Simulation summary

[RPBE//rev-vdW-DF2] IrH(CO)₄(ads) → Ir(CO)₄(ads) + H(ads) on Ir(111) at a CO precoverage of 5.8 nm⁻², A = 1.03 nm² (remark: the layer rearranges into a higher form than its reference, and a lower one may exist; an adsorbed state may be short-lived; it may split as it lands; only an estimate, as no saddle converged; the reactant is unbound in this method, so this means little): barrier height from the adsorbed reactant to the transition state = 0.19 eV
[DFT-LDA] ZrO₂ (polar orthorhombic Pca2₁) doped with Zn on 3.12% of the cation sublattice and charge-balanced by vacancies on 1.56% of O sites, (111) epitaxial film, biaxial strain of -2%, alloy modelled by one Zr₃₁ZnO₆₃ SQS, spatially uniform switching by oxygen transit through the metal planes, via Pbcm (remark: the same calculation in r2SCAN+rVV10 missed its lab check; real films switch at far lower fields): intrinsic coercive field from the maximum slope of the switching path, forward = 13.5 MV/cm, intrinsic E_c from the steepest slope of the path (backward) = 13.7 MV/cm
[ωB97M-V//ωB97X-D3(BJ)] gas-phase dissociative ionization e⁻ + YPhCl2 → YPhCl + Cl⁺ + 2 e⁻ (remark: not checked against measurements): thermodynamic threshold (T = 0 K) = 18.39 eV
[r2SCAN+rVV10] 4H-SiC(0001), with one H on each top Si atom, after replacing 9.2 H per nm² by Cl, 0.98 nm² cell (remark: a rebuilt layer, which a real surface needn't reach; on the hexagonally stacked one of this polytype's two terraces): number of broken back bonds per cell = 12
[r²SCAN] boron at the coincidence-lattice interface of copper (111) with the nitrogen-terminated (0001) face of WC-type TaN, preferred interstitial site, one solute in every 0.66 nm², 4:3 surface cells coincident, 30° twist, TaN lattice strained by -0.6% and -0.6% (remark: not checked against measurements; an idealized interface, with no sites tried inside the TaN): solute segregation energy, referenced to an interstitial site in bulk Cu (negative values favour segregation) = -1.22 eV
[HSE06//r2SCAN+rVV10] rearranged bare monoclinic ZrO₂(001) after adsorption of 5.6 HCl/nm², cell area 1.07 nm² (remark: a rebuilt layer, which a real surface needn't reach): HOMO level of the slab's upper half relative to vacuum = -8.13 eV, vacuum-referenced CBM projected on the upper half of the slab = -3.27 eV
[rev-vdW-DF2//r2SCAN+rVV10] beta-ZrF₄ (100), ligand transfer F* + In(CH3)3 → CH3* + InF(CH3)2, which hands CH3 to a top Zr atom (originally bonded to 6 F), cell area 1.54 nm² (remark: not checked against measurements): reactant adsorption energy before reaction (negative means binding) = -0.86 eV, energy of reaction between the separated reactants and the separated products = 1.06 eV, energy change from the separated reactants to the products as adsorbed, desorption not included = -0.65 eV, product desorption energy = 1.71 eV
[r²SCAN] ScAl (space group Pm-3m), Mo migration by the vacancy mechanism, starting from Mo on Sc's site and a vacancy of Sc, whose lowest pair has Mo moved to Al's site: Bader charge of Mo in the lowest-energy configuration = -1.45 e, magnetic moment of Mo in the lowest-energy state = 0 μ_B, relaxation volume in the lowest-energy state = -17.1 Å^3, shortest Mo-Al distance in the lowest-energy state = 2.74 Å, shortest Mo-Sc distance in the lowest-energy state = 2.85 Å
[G0W0@ωB97X-D3(BJ)//ωB97X-D3(BJ)] gaseous Hf(OtBu)3, name: tris(tert-butoxo)hafnium (remark: not checked against measurements): negative of the energy of occupied level 13 relative to vacuum, counted from the highest, degenerate levels grouped = 18.4 eV, negative of the energy of occupied level 14 relative to vacuum, counted from the highest, degenerate levels grouped = 22.3 eV, negative of the energy of occupied level 15 relative to vacuum, counted from the highest, degenerate levels grouped = 24.5 eV, negative of the energy of occupied level 16 relative to vacuum, counted from the highest, degenerate levels grouped = 29.7 eV, negative of the energy of occupied level 17 relative to vacuum, counted from the highest, degenerate levels grouped = 39.1 eV
[r²SCAN] MoSi₂ (space group I4/mmm), scandium on the molybdenum site (Sc_Mo): Sc Bader charge = 1.33 e, Sc site moment, m(Sc) = 0 μ_B, trace of the relaxation volume tensor = 7.0 Å^3, shortest scandium-silicon distance = 2.64 Å, shortest scandium-molybdenum distance = 3.20 Å
[CCSD(T)//ωB97X-D3(BJ)] bimolecular gas-phase exchange GeH₄ + Al(CH₃)₂Cl → GeH₃Cl + AlH(CH₃)₂ (remark: not checked against measurements): enthalpy change from reactants to products at 298 K = 109.8 kJ/mol
[rev-vdW-DF2] bare RuAl(110), ordered monolayer of the thiol C11H24OS (R-SH → RS* + ½ H2, R = 11-hydroxyundecyl), 3.99 molecules per nm², 1 per cell (remark: this kind of calculation missed its lab check; r2SCAN+rVV10's magnetism here may be an artefact; such tilts were far too large): angle between the chain axis and the surface normal = 45 degrees